First-principles data

- alpha′-Ag3In, platinum at the indium position, 1 in every 8 substituted: SG4 density of states within about 0.4 eV of the Fermi level 0.295 states/eV per atom
- monoclinic Mg5Pd6Sn (P2/m, no. 10): r2SCAN density of states within about 0.4 eV of the Fermi level 0.370 states/eV per atom
- Pt3NiSe8 (R-3m), Cl substituting for Se (next to 3 Pt), 1 in 32: optB86b-vdW density of states within about 0.4 eV of the Fermi level 0.296 states/eV per atom
- orthorhombic Pt5Cu6Zn (Immm, no. 71): HSE06 density of states within about 0.4 eV of the Fermi level 0.309 states/eV per atom
- tetragonal Zr4RhGa (I422, no. 97), neutral rhodium vacancy, periodic cell with 24 atoms: r2SCAN+D3(BJ) density of states within about 0.4 eV of the Fermi level 0.946 states/eV per atom
- tetragonal RuPt2Ni2Al5 (P4mm, no. 99): SCAN density of states within about 0.4 eV of the Fermi level 0.374 states/eV per atom
- In2PAs (P3m1): PBEsol density of states within about 0.4 eV of the Fermi level 0.396 states/eV per atom
- orthorhombic PbO2 (Pnma, no. 62), sodium at the lead position, 1 in every 8 substituted: LDA density of states within about 0.4 eV of the Fermi level 0.925 states/eV per atom
- hexagonal Sb2Te (P-3m1, no. 164), rhodium at the antimony position (site 1 of 3), 1 in every 24 substituted: HSE06+D3(BJ) density of states within about 0.4 eV of the Fermi level 0.248 states/eV per atom
- TaWO4 (Cm), neutral W vacancy, 36-atom cell: TASK density of states within about 0.4 eV of the Fermi level 0.222 states/eV per atom
- monoclinic Zr5NbC5 (C2/m, no. 12), molybdenum at the zirconium position (site 1 of 3), 1 in every 15 substituted: r2SCAN density of states within about 0.4 eV of the Fermi level 0.338 states/eV per atom
- hexagonal Hf5Ge3 (P63/mcm, no. 193), titanium at the hafnium position (8-fold site), 5% Ti substitution: r2SCAN density of states within about 0.4 eV of the Fermi level 0.467 states/eV per atom